Simulation summary

Formula & Space group & Theory & Surface energy γ [J m⁻²] \\
\hline
(110) Mo$_{2}$Nd$_{3}$Li$_{3}$O$_{12}$ surface & No. 230 & r2SCAN & 0.95 \\
(102) WTmC$_{2}$ surface & No. 62 & r2SCAN & 2.03 \\
(22$\bar{4}$3) GaFe$_{8}$ surface & No. 148 & r2SCAN & 2.31 \\
(110) CuBS$_{2}$ surface & No. 122 & r2SCAN+rVV10 & 0.56 \\
(110) MoNa$_{3}$O$_{4}$ surface & No. 31 & r2SCAN+U+rVV10 & 0.44 \\
(102) TaLiTeO$_{6}$ surface & No. 113 & r2SCAN+rVV10 & 0.83 \\
(001) Rh$_{2}$As surface & No. 62 & r2SCAN & 1.49 \\
(210) Al$_{3}$InAs$_{4}$ surface & No. 215 & r2SCAN+rVV10 & 1.08 \\